## Sr2ZnGe3 (#8)
GGA-PBEsol results
longitudinal speed of sound in a polycrystal: 3.909 km/s
transverse speed of sound in a polycrystal: 2.260 km/s
elastic Debye temperature: 262.6 K

## Cs2Rb2KNa3S4 (Fmm2)
GGA-PBEsol results
longitudinal speed of sound in a polycrystal: 3.327 km/s
transverse speed of sound in a polycrystal: 1.786 km/s
elastic Debye temperature: 191.6 K

## Ta2Nb2Pt (Cm)
GGA-PBEsol results
longitudinal speed of sound in a polycrystal: 4.686 km/s
transverse speed of sound in a polycrystal: 2.301 km/s
elastic Debye temperature: 299.8 K

## MgLu3O (#47)
GGA-PBEsol results
longitudinal speed of sound in a polycrystal: 3.652 km/s
transverse speed of sound in a polycrystal: 2.086 km/s
elastic Debye temperature: 251.6 K

## IrRhZnSi (#216)
PET-MAD-S 1.6 (machine-learned potential) results
longitudinal speed of sound in a polycrystal: 5.235 km/s
transverse speed of sound in a polycrystal: 2.623 km/s
elastic Debye temperature: 373.2 K

## antiperovskite Y3AlC
GGA-PBEsol results
longitudinal speed of sound in a polycrystal: 6.168 km/s
transverse speed of sound in a polycrystal: 3.826 km/s
elastic Debye temperature: 443.9 K

## Sn2Si2Ge3C (#35)
PET-MAD-S 1.6 (machine-learned potential) results
longitudinal speed of sound in a polycrystal: 5.150 km/s
transverse speed of sound in a polycrystal: 2.845 km/s
elastic Debye temperature: 340.8 K

## K2Tl2Se3S (Fmm2)
GGA-PBEsol results
longitudinal speed of sound in a polycrystal: 2.597 km/s
transverse speed of sound in a polycrystal: 1.462 km/s
elastic Debye temperature: 160.0 K